| crystal | system | theory | remark | ⁶⁷Zn C_Q [MHz] |
|---|---|---|---|---|
| amorphous InGaZnO4 (cooled at 3 K/ps) | Zn atom (bonded to 5 O at 1.93 to 2.25 Å), defect-free, quenched sample 5 | LAK on r²SCAN geometries | such values missed their lab check; a learned potential made the glass | -6.2 |